{"compound": "Pt₇Ag₅", "space_group": "Pmm2", "system": "neutral missing Pt atom (site 2 of 5), 36-atom cell, Pt-rich", "method": "vdW-DF", "remark": "doubtful: it includes the strain energy of another functional's geometry", "formation enthalpy [eV]": 0.52}
{"compound": "elemental rhodium (Rh)", "system": "(0001) film, about 13 Å thick, with Ru for the outermost Rh", "method": "r²SCAN", "E_vac − E_F [eV]": 5.19}